{"formula": "Fe3 Ge1 Mn3 Sn1", "sg": "P-6m2", "case": "pressure: 10 GPa", "xc": "DFT-PBEsol", "net spin moment [μB/atom]": 1.2}
{"formula": "Br2 Co1 O2 Ti1", "case": "isolated sheet, uniaxial strain ε_yy = +2%, y in-plane and ⊥ shortest lattice vector", "xc": "DFT (LDA)", "net spin moment [μB/atom]": 0.5}